| Compound | experiment | Method | Remark | Result |
|---|---|---|---|---|
| I-42d CuInSe2(110) on F-43m AlAs(110) | - | r2SCAN+rVV10 with HSE06 band edges | this method missed its lab check | conduction band lineup (CuInSe<sub>2</sub> measured from AlAs) -1.03 eV |
| F-43m AlAs(110) on F-43m BeTe(110) | - | r2SCAN+rVV10 with HSE06 band edges | this method missed its lab check | conduction band lineup (AlAs measured from BeTe) -0.65 eV |
| F-43m AlSb(100) with a F-43m CdSe(100) overlayer, lattice match 2 | - | r2SCAN+rVV10 | this method missed its lab check | conduction band lineup (CdSe measured from AlSb) -1.11 eV |
| F-43m AlAs(110) on F-43m CdS(110) | - | r2SCAN+rVV10 with dielectric-dependent hybrid r2SCAN band edges | this method missed its lab check | conduction band lineup (AlAs measured from CdS) 0.73 eV |
| Fd-3m Si(110) with a F-43m GaAs(110) overlayer | the interface of Si with GaAs: conduction band offset = 0.19 eV (in size, (110) face, amorphous Si on GaAs(110), photoemission) | r2SCAN+rVV10 with dielectric-dependent hybrid r2SCAN band edges | this method missed its lab check | conduction band lineup (GaAs measured from Si) 0.28 eV |
| F-43m BeTe(110) on I-42d CuInS2(110) | - | r2SCAN+rVV10 | this method missed its lab check | conduction band lineup (BeTe measured from CuInS<sub>2</sub>) 1.87 eV |
| F-43m InP(110) with an I-42d CuGaTe<sub>2</sub>(110) overlayer | - | DFT-HSE06 | this method missed its lab check | conduction band lineup (CuGaTe<sub>2</sub> measured from InP) 0.55 eV |
| F-43m GaSb(100) with a F-43m AlSb(100) overlayer, lattice match 2 | the interface of GaSb with AlSb: conduction band offset = 0.5 eV (AlSb's edge is the higher, superlattice) | r2SCAN+rVV10 | this method missed its lab check | conduction band lineup (AlSb measured from GaSb) 0.50 eV |
| F-43m AlAs(110) with a Fd-3m Ge(110) overlayer | the interface of Ge with AlAs: conduction band offset = 0.55 eV (AlAs's edge is the higher, 300 K) | r2SCAN+rVV10 with dielectric-dependent hybrid r2SCAN band edges | this method missed its lab check | conduction band lineup (Ge measured from AlAs) -0.26 eV |
| F-43m GaN(110) with a F-43m BP(110) overlayer | - | r2SCAN+rVV10 with HSE06 band edges | this method missed its lab check | conduction band lineup (BP measured from GaN) 0.96 eV |
| F-43m GaSb(110) on F-43m InAs(110) | the interface of GaSb with InAs: conduction band offset = 0.88 eV (in size) | r2SCAN+rVV10 with dielectric-dependent hybrid r2SCAN band edges | this method missed its lab check | conduction band lineup (GaSb measured from InAs) 0.87 eV |
| F-43m GaP(100) on F-43m AlP(100), fit 2 | - | r2SCAN+rVV10 with HSE06 band edges | this method missed its lab check | conduction band lineup (GaP measured from AlP) 0.62 eV |